wurtzite aluminium nitride (P63mc), C–H defect pair (C_{N}–H_{i}), charge +1, spin 1/2, about Cs symmetry, nucleus: Al with 3 N at 1.83 to 1.88 Å, 1 H at 1.97 Å and 1 C at 2.03 Å, 2.03 Å from the atom with the most spin, mean of 2 alike by HSE06 (remark: the isotropic part lacks core polarization) => ²⁷Al isotropic hyperfine coupling constant -17.0 MHz, b(²⁷Al) = (A_∥ − A_iso)/2 3.56 MHz
corundum (aluminium oxide), Sb substituting for Al (Sb_{Al}), charge +1, spin 1/2, about C3 symmetry, nucleus: Al with 6 O at 1.83 to 2.00 Å, 3.47 Å from the atom with the most spin, mean of 3 alike by HSE06 (remark: this charge is never the stable one; the isotropic part lacks core polarization) => ²⁷Al isotropic hyperfine coupling constant -2.03 MHz, b(²⁷Al) = (A_∥ − A_iso)/2 0.50 MHz
o-hafnium dioxide (Pca21), Al substituting for Hf (Al_{Hf}), charge +1, spin 1, about C1 symmetry, nucleus: Al with 6 O at 1.92 to 2.02 Å, part of the defect, 1.96 Å from the atom with the most spin by PBEsol on HSE06 geometries (remark: a lower, rearranged state exists; the electron may be partly the host's own; the isotropic part lacks core polarization) => ²⁷Al isotropic hyperfine coupling constant -17.4 MHz, b(²⁷Al) = (A_∥ − A_iso)/2 -0.17 MHz